FO₂V (Cc) / r²SCAN / total (electronic + ionic) dielectric constant: 29
GaIn₃O₆ (Cmc2₁) / r²SCAN / total (electronic + ionic) dielectric constant: 14